compound & case & method & remark & Bader charge transfer from defect to electrode, in electrons gained by the electrode & shortest bond length of the F atom, to Ti [angstrom] & fluorine Bader charge [e] \\
\hline
F-for-O substitution in a monoclinic HfO$_2$(010) stack with TiN(001) electrodes on both sides and 7.5 extra O per nm² & interface #1, 1.6 Å from the electrode's outermost atomic layer, first shell of 1 Hf and 1 Ti, 9.4×10¹³/cm² & r2SCAN meta-GGA & one site in one model & 0.33 & 1.98 & -0.77 \\